Simulation summary

[ωB97M-V//ωB97X-D3(BJ)] gaseous Co(CO)2(py), name: dicarbonyl(pyridine)cobalt (remark: not checked against measurements): IP_ad = 5.37 eV
[ωB97M-V//ωB97X-D3(BJ)] gaseous NbH(OiPr)2, name: hydridodiisopropoxoniobium (remark: not checked against measurements): IP_ad = 6.36 eV
[ωB97M-V//ωB97X-D3(BJ)] gaseous WCl4(OtBu), name: (tert-butoxo)tetrachlorotungsten (remark: not checked against measurements): IP_ad = 7.99 eV
[r2SCAN-D4//ωB97X-D3(BJ)] gaseous SbH2(NiPr2), name: (diisopropylamido)dihydridoantimony (remark: not checked against measurements; the ion is at best metastable): IP_ad = 6.94 eV, AEA = -0.01 eV, negative-ion vertical detachment energy = 1.20 eV
[ωB97M-V//ωB97X-D3(BJ)] gaseous MnCp(CO)2(NH3), name: amminedicarbonyl(cyclopentadienyl)manganese (remark: not checked against measurements; the double hybrid and the other functionals disagree): IP_ad = 6.06 eV, adiabatic electron affinity for forming the anion as weakly bound fragments = 0.47 eV
[ωB97M-V//ωB97X-D3(BJ)] gaseous MoF4(hmds), name: (bis(trimethylsilyl)amido)tetrafluoromolybdenum (remark: not checked against measurements): IP_ad = 7.65 eV